DFT results

Calculations on an O atom (neighbours Ga at 1.84 Å (which has 4 O), In at 2.04 Å (6 O), In at 2.13 Å (6 O); 2.95 Å from the defect) at an O vacancy holding one H (charge +1; as H on metal; the missing O was bonded to 1 In and 2 Ga; nearest metals Ga at 1.8 Å, In at 2.2 Å, Ga at 2.9 Å, Ga at 3.4 Å and Ga at 3.6 Å) in amorphous In-Ga-Zn oxide (In:Ga:Zn = 2:3:1) with HSE06 ΔSCF on r2SCAN geometries (remark: not checked against measurements; a learned potential made the glass; includes a lasting rearrangement of the glass; without the cell's charged background, about 0.2 eV higher per unit of positive charge) yield a XPS chemical shift ΔEb of the O 1s level relative to its mean in the defect-free film of -0.31 eV.
With B2GP-PLYP-D3(BJ)//ωB97X-D3(BJ), we obtain for gaseous Hf(EtCp)(NMe2) (name: (dimethylamido)(ethylcyclopentadienyl)hafnium) a triplet energy relative to the singlet (without ZPE) of 0.16 eV.